Computed values

HSE06 hybrid DFT run on Ra2PuO2(PO4)2 (C2/m) finished: calculated smallest valence-to-conduction band separation at the same k-point = 3.05 eV
HSE06 hybrid DFT run on cadmium silicon arsenide (P-4m2) finished: calculated smallest valence-to-conduction band separation at the same k-point = 0.25 eV, calculated band gap including spin-orbit coupling = 0.15 eV, calculated minimum direct band gap with spin-orbit coupling = 0.15 eV [lab value: CdSiAs2 (chalcopyrite, I-42d): band gap 1.55 eV, band gap 1.6 eV (298 K)]
HSE06 hybrid DFT run on iodide sodalite (Na4Al3Si3O12I) finished: calculated smallest valence-to-conduction band separation at the same k-point = 5.47 eV, calculated band gap including spin-orbit coupling = 5.18 eV, calculated minimum direct band gap with spin-orbit coupling = 5.18 eV
r2SCAN+rVV10 run on RbHIBr (Pm) finished: calculated smallest valence-to-conduction band separation at the same k-point = 4.35 eV, calculated band gap including spin-orbit coupling = 4.15 eV